{"formula": "Al4Cu2Ir2Ru (100)", "sg": "I-4m2, no. 119", "case": "d_slab = 8.1 Å", "xc": "DFT (PBEsol)", "N(E) within ~0.2 eV of EF [states/eV per atom]": 0.674}
{"formula": "Sc8CN3S3", "sg": "R-3m", "case": "neutral S-on-C antisite, 60-atom cell", "xc": "HSE06 hybrid DFT", "N(E) within ~0.4 eV of EF [states/eV per atom]": 0.287}
{"formula": "IrRh5W2", "sg": "Amm2, no. 38", "xc": "r2SCAN+rVV10", "N(E) within ~0.4 eV of EF [states/eV per atom]": 0.669}
{"formula": "As8IrPd3", "sg": "R-3, no. 148", "case": "substitutional Sb impurity at the As site (Sb_As) (next to 1 As and 3 Pd), 1 out of 16", "xc": "HSE06 hybrid DFT", "N(E) within ~0.4 eV of EF [states/eV per atom]": 0.259}
{"formula": "HfNi4P2 (001)", "sg": "P4_2/mnm, no. 136", "case": "d_slab = 5.3 Å", "xc": "HSE06 hybrid DFT", "N(E) within ~0.2 eV of EF [states/eV per atom]": 0.558}
{"formula": "CrMoN4W2", "sg": "P-6m2, no. 187", "xc": "r2SCAN meta-GGA", "formation energy [eV atom⁻¹]": -0.3}
{"formula": "RhAl2", "sg": "P-62m", "xc": "HSE06 hybrid DFT", "N(E) within ~0.2 eV of EF [states/eV per atom]": 0.213}
{"formula": "Hf2S8TaZr", "sg": "C2/m, no. 12", "xc": "SOGGA", "N(E) within ~0.4 eV of EF [states/eV per atom]": 0.303}
{"formula": "SrPdAuSi2", "sg": "I-4m2", "case": "(100) surface, 6.5 Å film", "xc": "DFT (PBEsol)", "N(E) within ~0.2 eV of EF [states/eV per atom]": 0.662}
{"formula": "Ag3Mg3Zn2 (010)", "sg": "Immm, no. 71", "case": "d_slab = 11.2 Å", "xc": "HSEsol", "remark": "doubtful", "N(E) within ~0.2 eV of EF [states/eV per atom]": 0.222}
{"formula": "Pt2ZnGa2", "sg": "P4/mbm", "case": "(100) surface, 10.4 Å film", "xc": "HISS", "N(E) within ~0.2 eV of EF [states/eV per atom]": 0.359}
{"formula": "C4HfNZr7", "sg": "R3m, no. 160", "xc": "PET-MAD-S 1.6 (machine-learned potential)", "transverse wave speed cT in a polycrystalline solid [km s⁻¹]": 3.698, "elastic-constant Debye temperature TD [K]": 483.8}